DFT results

PdNi5 (C2/m) (spins ferromagnetic) was studied in r2SCAN meta-GGA, where its electronic density of states near the Fermi level (within about 0.4 eV) equals 1.157 states/eV per atom, its spin polarization near EF equals -75.64 % and its maximum spin magnetic moment on a single atom equals 0.790 Bohr magnetons. Within DFT (PBEsol), CdMnOS (Pmmn) (spins up-up-down-down) is found to have an electronic density of states near the Fermi level (within about 0.4 eV) of 0.406 states/eV per atom, a maximum spin magnetic moment on a single atom of 3.853 Bohr magnetons and an energy difference ΔE with respect to the FM-initialised solution of 2.883 meV per Mn atom. Within DFT (PBEsol), Zn4Pb3SiAs8 (C2) is found to have an electronic density of states near the Fermi level (within about 0.4 eV) of 0.163 states/eV per atom. Within MS-B86bl, Pt4Ag2InGa (P4/mmm) (+2% biaxial strain in the (001) plane) is found to have an electronic density of states near the Fermi level (within about 0.4 eV) of 0.290 states/eV per atom.